Crystal; Space group; Case; Theory; Remark; Result
HfZr3Cl8; R3m; -; HSE06+D3; -; lowest zone-center optical phonon frequency (negative if imaginary) 130.1 cm^-1
rhombohedral BaBiO₃; R3̄, no. 148; sheared by +2.25% between the [11̄00] and [0001] axes; PBEsol; doubtful: the cells may differ in a second way, such as a distortion that only some of them made, so their differences needn't come from the stated change; lowest zone-center optical phonon frequency (negative if imaginary) 43.41 cm^-1
Cd₂MgSe₃; Imm2, no. 44; -; r²SCAN; -; "lowest zone-center optical phonon frequency (negative if imaginary) 44.21 cm^-1; mean phonon thermal conductivity κph at a temperature of 300 K 5.836 W/mK; isotopically pure lattice thermal conductivity κ_pure at room temperature, averaged over x, y and z 5.969 W/mK"
GdB₆; Pm3̄m, no. 221; -; r²SCAN; -; lowest zone-center optical phonon frequency (negative if imaginary) 130.9 cm^-1
CsH₂P; Cm, no. 8; -; r²SCAN; -; "lowest zone-center optical phonon frequency (negative if imaginary) 64.11 cm^-1; one-third of the trace of the high-frequency dielectric tensor 3.517; directionally averaged long-wavelength refractive index 1.875"
Na₂CdSTe; P3m1, no. 156; sheared by +2.25% between the [11̄00] and [0001] axes; r²SCAN; -; lowest zone-center optical phonon frequency (negative if imaginary) 74.70 cm^-1
RbPdH3; P63/mmc; -; r²SCAN; -; lowest zone-center optical phonon frequency (negative if imaginary) -240.4 cm^-1
Sc₄TiO₈; C2/m, no. 12; -; PBEsol; -; "lowest zone-center optical phonon frequency (negative if imaginary) -191.2 cm^-1; one-third of the trace of the high-frequency dielectric tensor 4.863; directionally averaged long-wavelength refractive index 2.205"